PBE+D3(BJ) predicts that a sheet of PtPBr (P3m1) (1 layer) (remark: doubtful) has an electron affinity (EA) of 4.11 eV.
GLLB-SC gives a 2D sheet of BN (P6̄m2) (1L) a harmonic average of the effective mass of holes over crystal directions of 0.807 m_e.